According to DD-PBE0 on HSE06 geometries, Sc on Hf's site next to Si on Hf's site in HfO2 (Pca21) (charge 0, spin 1/2, about C1 symmetry, nucleus: Si with 6 O at 1.77 to 1.87 Å, part of the defect, 1.77 Å from the atom with the most spin) (remark: a lower, rearranged state exists; the electron may be partly the host's own) has a spin density integrated over the atom's Voronoi cell of -0.013 electrons.

At the r2SCAN on HSE06 geometries level, an Al-for-Si substitution neighboring a B-for-C substitution in zinc-blende SiC (3C polytype, charge -1, spin 1/2, about C3v symmetry, nucleus: Si with 3 C at 1.89 to 1.91 Å and 1 B at 1.91 Å, 1.91 Å from the atom with the most spin, mean of 3 alike) shows a spin density integrated over the atom's Voronoi cell of 0.013 electrons.

At the PBEsol on HSE06 geometries level, the Bi–vacancy pair (E center) in Si (charge 0, spin 1/2, about Cs symmetry, nucleus: Si with 4 Si at 2.36 Å, 3.83 Å from the atom with the most spin, mean of 2 alike) (remark: the ground state is unsure; may be spin-contaminated) shows a spin density integrated over the atom's Voronoi cell of 0.026 electrons.

According to r2SCAN on HSE06 geometries, a F-for-O substitution neighboring a Ta-for-Hf substitution in HfZrO4 (Pc) (polar orthorhombic phase, Hf and Zr in alternate (001) planes, charge -1, spin 1/2, on the O site with 2 Hf and 2 Zr at a mean 2.19 Å, about C1 symmetry, nucleus: F with 2 Zr at 2.16 to 2.33 Å, 1 Hf at 2.21 Å and 1 O at 2.47 Å, part of the defect, 3.08 Å from the atom with the most spin) (remark: this charge is never the stable one) has a spin density integrated over the atom's Voronoi cell of 0.004 electrons.